Compound & Space group & System & Method & Remark & Result \\
\hline
Pb2TeS & No. 8 & - & DFT-LDA & - & formation energy per atom -0.45 eV atom⁻¹ \\
TiBiLa2O6 & No. 146 & - & DFT (PBE) & - & largest atomic spin magnetic moment 0.334 μB \\
SiGe & No. 44 & -1.5% (100) biaxial strain & PET-OMAD-S (machine-learned potential) & - & energy relative to the unstrained structure 4.943 meV/atom; mean in-plane normal stress in the tension-positive convention -2.446 GPa \\
ScInO3 & No. 161 & +1.2% (0001) biaxial strain & DFT (PBEsol) & - & unit-cell parameter a 5.465 Å; c-axis length 14.23 Å; theoretical density 5.623 g/cm³; average nearest-neighbour interatomic distance 2.086 Å; min. Sc–1NN distance 2.074 Å; largest Sc–ligand distance in the first coordination shell 2.193 Å \\
InF3 & Pm-3m & -3.6% biaxial strain in the (001) plane, other dimensions held & DFT-LDA & - & energy relative to the unstrained structure 44.85 meV/atom; mean in-plane normal stress in the tension-positive convention -12.75 GPa \\
GaB5N3Sb3 & No. 5 & P = 6 GPa & PBE+D3(BJ) & - & unit-cell parameter a 8.847 Å; b 5.015 Å; c-axis length 8.265 Å; theoretical density 4.914 g/cm³; average nearest-neighbour interatomic distance 1.687 Å; min. B–1NN distance 1.366 Å \\
RuCo3Cu2 & No. 47 & - & DFT-LDA & - & computed Eg 0.00 eV \\
Ca6MgTl & No. 166 & -1.5% (0001) biaxial strain & DFT (r2SCAN) & - & computed Eg 0.00 eV \\
CdPbO2 & No. 99 & - & DFT-LDA & doubtful: it includes the strain energy of another functional's geometry & formation energy per atom -1.06 eV atom⁻¹ \\
Cd2AsI & No. 160 & - & PBE+D3(BJ) & doubtful & polycrystalline shear modulus in the Voigt-Reuss-Hill approximation 6.18 GPa; Young's modulus E in the Hill approximation 17.19 GPa; C11 54.91 GPa; C12 39.01 GPa; C13 9.80 GPa; C33 33.06 GPa \\
InGaSSe & No. 156 & - & PBE+D3(BJ) & - & computed Eg 0.70 eV \\
VAuZn2 & No. 123 & - & PET-OMat-S (machine-learned potential) & - & polycrystalline shear modulus in the Voigt-Reuss-Hill approximation 40.02 GPa; Young's modulus E in the Hill approximation 108.5 GPa; C11 215.8 GPa; C12 61.83 GPa; C13 105.5 GPa; C33 148.1 GPa \\